| formula | functional | computed widest gap near the Fermi level [eV] | computed gap between filled and empty levels [eV] | lab value |
|---|---|---|---|---|
| ε-molybdenum trioxide | HSE | 3.281 | 3.281 | MoO3 (Pnma): band gap 2.9 eV (crystalline) |